First-principles data

When the reaction Ti-O + H2 → Ti-H + H-O of one molecule with one Ti-O bond in amorphous TiO2 (at one 1.92 Å bond picked as typical, with the attacked Ti bonded to 6 O, and the leaving O to 3 Ti at angles of 102° and 160° to the bond, in the product) is calculated with r²SCAN+rVV10 (remark: a learned potential made the glass; other bonds change too; reducing the cations instead may be far more favourable; the attacked bond doesn't fully break), the Ti···O separation of the attacked centre and the leaving atom is 2.12 Å, the distance between the attacked Ti and the attacking H of the molecule is 1.77 Å, the distance of the transferred hydrogen from the incoming molecule's attacking hydrogen is 1.98 Å and the d(O_leaving–H_transferred) is 0.99 Å.